DFT results

Task: estimate the MS-B86bl result for RhAl3 in Pm-3n (remark: doubtful: it includes the strain energy of another functional's geometry).
Answer: total energy with respect to the P63/mmc structure 28.35 meV/atom

Q: What does HSE06+D3(BJ) give for monoclinic HfZrSe2Te2 in P2/m, monoclinic (on the lattice of ZrTiSe2Te2) (remark: without LO-TO splitting)?
A: The highest Γ-point phonon frequency is 261 cm⁻¹.

Q: What does HSE06 hybrid DFT give for tetragonal CuPtZr4 in I422, tetragonal?
A: The volume per atom is 19.6 Å3/atom.

Q: What does MS-PBEl give for NdHI2 in P63/mmc (+2.25% shear strain between [11-20] and [0001]) (remark: doubtful: the cells may be in different spin or electronic states, so their differences needn't come from the stated change)?
A: The largest atomic spin magnetic moment is 2.675 μB.

Task: estimate the GGA-PBEsol result for Ta5Si in P2/m.
Answer: unit-cell edge length a 4.446 Å, b-axis length 3.423 Å, cell length c 7.138 Å, volumetric mass density 15.29 g/cm³, average distance from each atom to its closest neighbor 2.759 Å and Si–neighbour distance averaged over the 14 closest atoms 2.965 Å
Experiment gives Ta5Si (hexagonal) a density of 12.86 g/cm³ (theoretical density).

Task: estimate the HSE06 hybrid DFT result for Zr2AuZn in Pmmm.
Answer: lowest zone-center optical phonon frequency (negative if imaginary) 95.99 cm⁻¹

Task: estimate the PET-MAD-S 1.6+D3(BJ) (machine-learned potential) result for GaS in C2/m (remark: without LO-TO splitting).
Answer: highest Γ-point phonon frequency 386 cm⁻¹
In experiments on GaS (β, P63/mmc), the highest zone-centre phonon is 360.7 cm⁻¹ (293 K, A1g, Raman-active modes, Raman scattering).

Q: What does GGA-PBEsol give for VPtS3Te in P3m1 (remark: doubtful: it includes the strain energy of another functional's geometry)?
A: The formation enthalpy is -0.57 eV/atom.